Calculated properties

According to PBEsol, Sb_Hg (site 1 of 2) in CdHg2S3 (space group P3m1) (1 out of 8) has a lattice constant a of 4.180 angstrom, a c-axis lattice parameter of 10.29 angstrom, an average distance from the dopant site to its 4 nearest neighbors of 2.658 angstrom and a relative variation of the volume per atom of 2.639 %.
At the r2SCAN+D3(BJ) level, a thin film exposing the (001) face of Sr2AuC (film thickness ~10 Å) shows an electronic density of states near the Fermi level (within about 0.2 eV) of 0.865 states/eV per atom.
At the r2SCAN+D3(BJ) level, Zn substituting for Ga in ScCu2GaO4 (space group P-3m1) (1 in 4) shows a net magnetic moment of the simulation cell (spin only) of 1 μ_B and a largest local spin magnetic moment μ_spin of 0.118 μ_B.
At the PBE level, Hf8Al3Ga (space group P422) shows an electronic density of states near the Fermi level (within about 0.4 eV) of 0.978 states/eV per atom and an excess enthalpy over a mechanical mixture of I4/mcm Hf2Ga and I4/mcm Hf2Al of -1.260 meV/atom.
At the LDA level, the (1 1 0) face of V2MnFe (space group P4/mmm) (6.0 Å thick layer) shows a net magnetization of 0.08 μ_B/atom.
At the MACE-MPA-0 (machine-learned potential) level, the (10-10) face of CoNiTe4 (space group P-3m1) (13.3 Å thick layer) shows a surface energy per unit area of 0.46 J/m^2.
According to PBEsol+D3, the (1 0 0) face of rutile-type MgF2 (9.4 Å thick layer) has an ionisation energy of 9.23 eV.
At the PET-OMat-S (machine-learned potential) level, the (0 0 1) face of PdNi2 (space group C2/c) (6.3 Å thick layer) shows a surface energy per unit area of 1.66 J/m^2.